r2SCAN meta-GGA gives cobalt replacing titanium (Co_Ti) in anatase titania (I4_1/amd) a nearest-neighbour Co–O distance, charge state +4 of 1.75 Å, a Co displacement from the ideal lattice site, charge state +4 of 0.25 Å, a nearest-neighbour Co–O distance, charge state -2 of 1.97 Å and a Co displacement from the ideal lattice site, charge state -2 of 0.04 Å.